crystal  system  method  remark  result
amorphous In-Zn oxide (In:Zn = 5:1)  In atom (neighbours O at 2.11, 2.12, 2.13, 2.24, 2.26 and 2.34 Å; nearest metal Zn at 2.94 Å; 2.69 Å from the defect) at interstitial H (charge +1; as a hydroxyl; nearest metals Zn at 2.5 Å, Zn at 2.5 Å, In at 2.7 Å, In at 2.7 Å and In at 2.8 Å)  r2SCAN ΔSCF  not checked against measurements; a learned potential made the glass; without the cell's charged background, about 0.2 eV higher per unit of positive charge  core-level In 3d binding-energy shift (relative to its element's mean in the defect-free film) -0.19 eV
amorphous indium-zinc oxide (1:1 In:Zn)  In atom (with a share of the trapped electrons; neighbours O at 2.12, 2.22, 2.29 and 2.38 Å; nearest metal Zn at 2.84 Å; 1.95 Å from the defect) at an O vacancy with one H 3.6 Å away (charge -1; as H on metal; the missing O was bonded to 1 In and 3 Zn; the metals nearest to the vacant site are In at 2.0 Å, Zn at 2.1 Å, In at 2.4 Å, In at 2.6 Å and Zn at 3.1 Å)  HSE06 ΔSCF on r2SCAN geometries  not checked against measurements; a learned potential made the glass; it may ionize in a larger cell; metals trap two of the electrons, and in HSE06 such forms are almost never as stable as charge +1; without the cell's charged background, about 0.2 eV higher per unit of positive charge  core-level In 3d binding-energy shift (relative to its element's mean in the defect-free film) -0.74 eV
amorphous indium-gallium oxide (2:1 In:Ga)  In atom (neighbours O at 2.05, 2.08, 2.16, 2.22 and 2.24 Å; nearest metal Ga at 3.12 Å), no defects, quench #5  LAK ΔSCF on r2SCAN geometries  not checked against measurements; a learned potential made the glass  core-level In 3d binding-energy shift (relative to its element's mean in the defect-free film) 0.22 eV
amorphous InGaZnO_x (In/Ga/Zn molar ratio 3/2/1)  In atom (neighbours O at 2.05, 2.15, 2.35 and 2.47 Å; H at 1.69 Å; nearest metal Ga at 3.12 Å; 1.69 Å from the defect) at an O vacancy holding one H (charge -1; as H on metal; the missing O was bonded to 2 In and 2 Ga; nearest metals Ga at 1.6 Å, Ga at 1.7 Å, In at 2.5 Å, In at 2.9 Å and In at 3.5 Å)  LAK ΔSCF on r2SCAN geometries  not checked against measurements; a learned potential made the glass; metals trap two of the electrons, and in HSE06 such forms are almost never as stable as charge +1; includes a lasting rearrangement of the glass; without the cell's charged background, about 0.2 eV higher per unit of positive charge  core-level In 3d binding-energy shift (relative to its element's mean in the defect-free film) -0.09 eV
a-SiO2/a-InGaZnO4 stack (model 2)  In atom (bonded to 6 O at 2.05 to 2.33 Å; 4.0 Å from the defect's centre; 1.7 Å into the amorphous InGaZnO4 from the interface) at N on O's site with added H (charge +5; spin moment 1 μB; 0.9 Å into the amorphous InGaZnO4 from the interface) in a stack  r2SCAN ΔSCF on HSE06 geometries  atoms' shifts narrowly missed their lab check; one small model of the interface; the mean of any spin-split line; includes a wider rearrangement of the stack; an unsure alignment; atoms move off their sites  core-level In 3d binding-energy shift (relative to the same atom without the defect) 1.13 eV
amorphous In-Ga-Zn oxide (In:Ga:Zn = 5:1:6)  In atom (with a share of the trapped electrons; neighbours O at 2.12, 2.15 and 2.20 Å; nearest metal Zn at 2.60 Å; 1.27 Å from the defect) at an O vacancy (charge 0; the missing O was bonded to 1 In and 2 Zn; nearest metals In at 1.3 Å, Zn at 1.7 Å, Zn at 2.7 Å, Zn at 2.8 Å and Zn at 3.2 Å)  LAK ΔSCF on r2SCAN geometries  not checked against measurements; a learned potential made the glass; includes a lasting rearrangement of the glass  core-level In 3d binding-energy shift (relative to its element's mean in the defect-free film) -0.11 eV
amorphous InGaZnO_x (In/Ga/Zn molar ratio 3/1/2)  In atom (with a share of the trapped electrons; neighbours O at 2.13, 2.17, 2.23 and 2.39 Å; nearest metal Zn at 3.05 Å; 1.87 Å from the defect) at an O vacancy (charge 0; the missing O was bonded to 3 In; nearest metals In at 1.9 Å, In at 1.9 Å, In at 2.3 Å, Zn at 3.5 Å and Zn at 3.5 Å)  r2SCAN ΔSCF  not checked against measurements; a learned potential made the glass  core-level In 3d binding-energy shift (relative to its element's mean in the defect-free film) -0.20 eV
amorphous indium-gallium oxide (3:1 In:Ga)  In atom (with a share of the trapped electrons; neighbours O at 2.09, 2.15 and 2.32 Å; nearest metal In at 2.85 Å; 3.81 Å from the defect) at interstitial H (charge -1; as a hydroxyl; nearest metals In at 2.5 Å, In at 2.5 Å, In at 2.6 Å, In at 2.8 Å and In at 3.2 Å)  LAK ΔSCF on r2SCAN geometries  not checked against measurements; a learned potential made the glass; metals trap two of the electrons, and in HSE06 such forms are almost never as stable as charge +1; includes a lasting rearrangement of the glass; without the cell's charged background, about 0.2 eV higher per unit of positive charge  core-level In 3d binding-energy shift (relative to its element's mean in the defect-free film) -0.12 eV